Computed values

| Crystal | Symmetry | System | Method | Remark | Result |
|---|---|---|---|---|---|
| Zn₂SiS₄ | I4̄2m | gap: HSE06, wavelength: 193, period: 100, width: 30, height: 150 | an index that was given by hand | with an index that was given by hand | WGP extinction ratio at 193 nm 37.0 dB; 193 nm transmittance as a wire-grid polarizer 25 %; Re(ñ) of the film at 193 nm 2.41; imaginary refractive index k of the film at 193 nm 1.35 |
| ZnCuMg | Imma | - | Meep, on r2SCAN | - | WGP extinction ratio at 193 nm 4.4 dB; 193 nm transmittance as a wire-grid polarizer 23 % |
| In₂BiSe₃ | Immm | - | Meep, on r2SCAN+rVV10 | - | WGP extinction ratio at 193 nm 10.1 dB; 193 nm transmittance as a wire-grid polarizer 23 % |
| Ir₂CaO₆ | P3̄1m | - | Meep, on r2SCAN with the gap of HSE06 | - | WGP extinction ratio at 193 nm 14.2 dB; 193 nm transmittance as a wire-grid polarizer 46 % |